Calculated properties

Compound, Space group, System, Functional, Atomic volume [A^3/atom]
Cd2Hg2Zn3Te7, "R3m, rhombohedral", -, SOGGA, 31
Na3Li3TePo2, Imm2, -, DFT (r2SCAN), 29
Ag2Sn3, "P-3m1, trigonal", -, MACE-MPA-0 (machine-learned potential), 25
Zr3Pd, Pm-3n, -, rSCAN, 20
NiCo2Al3, "P4/mmm, tetragonal", -, MS-B86bl, 12
CdMn2NAs, Cmcm, -, DFT (PBEsol), 14
TaNiCo4, "F-43m, cubic", -, EAM (force field), 12
HfMoZrCN2, "Cmcm, orthorhombic", -, MACE-MPA-0 (machine-learned potential), 12
Cs4LiI5, R-3m, -, MACE-MPA-0 (machine-learned potential), 51
Ga3PAs2, I-4m2, -1.2% biaxial strain in the (001) plane, DFT (PBEsol), 21
Sr2AlAsO6, "Fm-3m, cubic", [111] axis strained uniaxially by +2%, DFT (r2SCAN), 11
Mg2SeTe, P3m1, -, rMS-RPBEl, 31